Calculated properties

Q: What does PBEsol ΔSCF on HSE06 geometries give for an O atom (bonded to 3 Al at 1.77 to 1.83 Å; 3.6 Å from the defect's centre; 1.0 Å into the amorphous Al2O3 from the interface) at interstitial H (charge -1; 1.1 Å into the amorphous Al2O3 from the interface) in a stack of amorphous Al2O3 layer on beta-Ga2O3(-201) (remark: atoms' shifts narrowly missed their lab check; one small model of the interface; the glass has partly ordered; includes this model's interface dipole)?
A: The ΔEB(O 1s) relative to the mean line in defect-free β-Ga2O3 is -0.51 eV, the initial-state part of the O 1s shift (relative to the mean line inside the β-Ga2O3 without the defect) is -1.54 eV and the final-state (screening) part of the O 1s shift (relative to the mean line inside the β-Ga2O3 without the defect) is 1.03 eV.

Task: estimate the r2SCAN-D4/SMD//B3LYP-D4 result for Si-O scission by HF(aq) in SiF3-OHf(OH)3 (Hf silicate cluster) (3 further explicit waters, etchant at 1 mol/L, associative path) (remark: this method missed its lab check; includes the metal's uptake of water; the metal may hold too few waters; forms with a further bridge, which can be much lower, were left out).
Answer: G_rel of the reactant complex (RC) at 25 °C, with the infinitely separated reactants set to zero -55.4 kJ/mol, ΔG of TS1 for Si-F bond formation at 25 °C with respect to the separate reactants -45.0 kJ/mol, relative Gibbs energy of intermediate 1 (adduct, 25 °C, separated reactants = 0) -66.9 kJ/mol, TS2 free energy vs. free reactants (2 H transfers, 25 °C) -32.9 kJ/mol, G_rel of intermediate 2 (adduct, 25 °C, reference: reactants at infinite separation) -44.3 kJ/mol and G(TS3, Si-O forming) − G(separated reactants) at 25 °C -29.0 kJ/mol

Q: What does r2SCAN-D4/SMD//B3LYP-D4 with no outer waters give for the substitution equilibrium [Ge(OH)6]²⁻ + C2H4O3 ⇄ [Ge(C2H2O3)(OH)4]²⁻ + 2 H2O in aqueous medium (ligand, in any protonation state: glycolate) (remark: not checked against measurements, and ωB97M-V/SMD's mean absolute error on binding constants is 9.3 log units)?
A: The log10 equilibrium constant (25 °C) is 15.2.

Q: What does PBEsol ΔSCF on r2SCAN+rVV10 geometries give for a surface W atom (bonded to 10 W, and to 2 C of the adsorbate; 0.2 Å above the adsorbate-free surface's top heavy atom; one of 2 alike) beside intact adsorbed MgCp2 on W(110) (clean surface) (coverage 0.88 per nm²) (remark: its lab check passed, but had no case like this; partly dissociated, with a bond stretched by over 18%)?
A: The BE(W 4f7/2) relative to the Fermi edge with single-line experimental calibration is 31.32 eV and the W 4f7/2 binding energy shift relative to the substrate peak is -0.07 eV.

Task: estimate the r2SCAN result for a vacant oxygen site next to carbon substituting for oxygen (Va(O)–C(O)) in ordered Hf0.5Zr0.5O2 (Pc, no. 7) (polar orthorhombic phase, Hf and Zr in alternate (001) planes, charge +3, at a 3-fold site of O, C1 symmetry, atom: the defect's C, with 1 O, 2 Hf and 1 Zr as neighbours).
Answer: Einstein frequency along the stiffest axis (all other atoms fixed) 853 cm^-1, middle principal Einstein frequency of the atom with the rest of the lattice held fixed 532 cm^-1 and lowest principal Einstein frequency of the atom with the rest of the lattice held fixed 383 cm^-1

Q: What does r2SCAN+rVV10 give for the band of the Mo-F stretch of F bonded to Mo (mixed with the Al-O stretch of OH bonded to two Al; one mode per cell) at the reacting site before the step O-H* + (O)2MoF4* → (O)3MoF3* + HF (earlier: MoF6 binds at O-H and loses F as HF, then the grafted group loses F as HF to another O-H) on hydroxylated α-Al2O3(0001) surface with 15.3 bridging OH groups per nm² (1.4 nm² cell) (remark: not checked against measurements; less sure, as it couples to atoms that were held)?
A: The out-of-plane IR intensity per cell is 0.3 km/mol.

Q: What does r2SCAN+rVV10 give for polar orthorhombic (Pca21) Hf0.5Zr0.5O2 with Y on 3.12% of the cation sites and P on 3.12% of the cation sites (stress-free, one quasi-random Hf15Zr15YPO64 cell)?
A: The mean Y charge state from Bader partitioning, positive for electron loss is 2.25 e, the mean Hf charge state from Bader partitioning, positive for electron loss is 2.73 e, the mean Zr charge state from Bader partitioning, positive for electron loss is 2.69 e, the mean P charge state from Bader partitioning, positive for electron loss is 3.83 e and the mean O charge state from Bader partitioning, positive for electron loss is -1.37 e.

Q: What does r2SCAN on HSE06 geometries give for Cd on Ga's site next to F on N's site in wurtzite GaN (P63mc) (charge 0, spin 1/2, about C1 symmetry, nucleus: Cd with 3 N at 2.15 to 2.18 Å and 1 F at 2.36 Å, part of the defect, 3.13 Å from the atom with the most spin) (remark: this charge is never the stable one; the isotropic part lacks core polarization)?
A: The isotropic hyperfine parameter a(¹¹¹Cd) is -568 MHz and the axial hyperfine parameter b of ¹¹¹Cd (defined by A∥ = a + 2b) is -32.9 MHz.

Q: What does harmonic transition-state theory on RPBE//rev-vdW-DF2 give for Cu(hfac)(cod)* → Cu(cyclo[CH2CH2CHCHCH2CHCHCH])(hfac)* + H* on the Al-terminated θ-CuAl2(001) surface with 3.8 C2H5 nm⁻² preadsorbed (1.83 nm² cell, cod: 1,5-cyclooctadiene, hfac: hexafluoroacetylacetonate) (remark: the surface itself rearranges; the layer rearranges into a higher form than its reference, and a lower one may exist; may be too fast, as any rise to the separated fragments isn't counted)?
A: The log10(sr) at 300 °C, with sr the reactive sticking coefficient without blocking by the layer is -29.5.

Q: What does ωB97M-V/SMD//B3LYP-D4 with no outer waters give for the displacement of one H2O from [VO(H2O)5]²⁺(aq) by HPO4²⁻(aq) to form [VO(HPO4)(H2O)4](aq) (ligand, in any protonation state: phosphate) (remark: this method missed its lab check; the method's mean absolute error on like measurements is 9.3 log units)?
A: The log stability constant (log₁₀ K) at 25 °C is 19.8 and the standard reaction Gibbs energy at 25 °C is -113.1 kJ/mol.

Task: estimate the r2SCAN result for interstitial gold diffusion in alpha-quartz GeO2 (P3121, no. 152) (path: the lowest for long-range travel along one line, charge +1) (remark: not checked against measurements).
Answer: Em 0.64 eV

Task: estimate the binary-encounter-Bethe (BEB) theory on G0W0 levels//ωB97X-D3(BJ) result for gaseous Hf(SiMe3)Cl3 (name: trichloro(trimethylsilyl)hafnium) (remark: not checked against measurements).
Answer: maximum total EI cross section 27.8 Å² and E(σ_max) for electron-impact ionization 67 eV